Computed values

compound; space group; case; method; calculated band gap [eV]; measured
Sc2Pt8As; P4/mmm; -; OFR2; 0.00; -
BaSrFe2O6; P4/mmm; up-up-down magnetic order; HSE06 hybrid DFT; 0.00; -
ZrTiN2; P2/m; -; HSE06 hybrid DFT; 0.00; -
In2PbCl2Br2; C2/m; under biaxial strain of -1.2% in the (001) plane; DFT-LDA; 1.60; -
AgGaSe2O8; C2/m; +3.6% strain along [001], no Poisson relaxation; DFT (PBEsol); 0.94; -
pyrite-type SiN2; -; +2.4% biaxial strain parallel to (001), zero out-of-plane strain; DD-PBE0; 6.55; -
C2F6Zn; P21/c; P = 2 GPa; DSH; 10.59; -
CdZn6Se7; R3m; +1.5% biaxial strain parallel to (0001), zero out-of-plane strain; HSE06 hybrid DFT; 1.86; -
alpha-niobium dioxide; -; P = 3 GPa; AM05; 0.34; NbO2 (I41/a) at ambient pressure: band gap 0.88 eV
Cs3AuGe4; Pmmn; -1.5% axial strain in the [010] direction; LAK; 1.16; -
SiP2O6F2; P-3; under biaxial strain of -0.75% in the (0001) plane; PBE0; 9.37; -
Ga3B2As4Sb; Cm; -; DFT (PBEsol); 0.47; -
Zn3Hg3S4Te2; P3m1; -; SOGGA; 0.00; -
Yb2NiPdSb2; P-4m2; constrained to the Yb2PdPtSb2 lattice; HSE06 hybrid DFT; 0.00; -
Ca3YNP2; Immm; +1.5% strain along [001], no Poisson relaxation; TASK; 1.58; -
V3Ta4; R-3; -; DFT (PBEsol); 0.00; -
Sr2IrO4; I4/mmm; at 15 GPa; DFT (PBEsol); 0.00; Sr2IrO4 (I41/acd) at ambient pressure: band gap 0.62 eV (approximate value)
CoNi2Cu3Al6; Pm; +1.5% biaxial strain in the (001) plane; HSE06 hybrid DFT; 0.00; -
YGaO3; Pm-3m; on the lattice of LaGaO3; r2SCAN meta-GGA; 3.18; -
Sc2YAlN4; P4mm; constrained to the Sc2InAlN4 lattice; HLE17; 0.42; -
BaYSi4; P6/mmm; -; HSEsol; 0.00; -
UIr2; Fd-3m; -; HSE06 hybrid DFT; 0.00; band gap 0 eV (a metal, no gap)
Ba2LuRuO6; Fm-3m; -; r2SCAN meta-GGA; 0.80; -
Ba2NiAg3Si2; P3m1; -; HSE06 hybrid DFT; 0.00; -
Nb2CoCuAl4; R-3m; -; DFT (PBEsol); 0.00; -
Mn2Rh3P; P-3m1; -; PBEsol+SOC; 0.00; -
BaCo2Pb2; I4/mmm; -; WC; 0.00; -
TiNb3C2P2; P3m1; -; vdW-DF3-opt1; 0.00; -
Y2MoO6; Aea2; constrained to the Bi2MoO6 lattice; r2SCANh; 3.86; -
Tl2Al2Se3S; Pm; -; TPSSh; 2.53; -
Ti2TaNbNi2Ga10; I4/mmm; -; HSE06 hybrid DFT; 0.00; -
Fe12NiPd3; Pm-3m; -; PBEsol+DMFT; 0.00; -